Calculated properties

bare Mo(110), surface Mo atom (bonded to 10 Mo, and to Ge of the adsorbate; 0.1 Å above the adsorbate-free surface's top heavy atom) beside reacted GeH4 (split into GeH (on Mo) and 3 × H (on Mo)), coverage 0.89 per nm² / RPBE ΔSCF on r2SCAN+rVV10 geometries (remark: its lab check passed, but had no case like this; other products may be lower) / molybdenum 3d5/2 electron binding energy below the Fermi level after calibration against a single experimental peak: 227.74 eV / binding energy offset of the molybdenum 3d5/2 photoemission peak from the substrate's own peak: -0.16 eV